DFT results

InGaZnO<sub>4</sub> quenched into the amorphous state at 3 K ps⁻¹, O atom (bonded to 2 In and 1 Ga; 3.39 Å from the defect) at an O vacancy (charge +2; the missing O was bonded to 2 In and 1 Zn; nearest metals In at 2.2 Å, Zn at 2.5 Å, Ga at 2.9 Å, In at 3.4 Å and Zn at 3.5 Å)
functional: DFT (r2SCAN)
remark: not checked against measurements; a learned potential made the glass; without the cell's charged background, about 0.2 eV higher per unit of positive charge; with the core hole its sign may differ
O 1s binding energy shift in the initial-state approximation, relative to the O mean in the pristine film: 0.01 eV
ΔE<sub>B</sub>(O 1s, initial state) with respect to the same site in the defect-free cell: 0.21 eV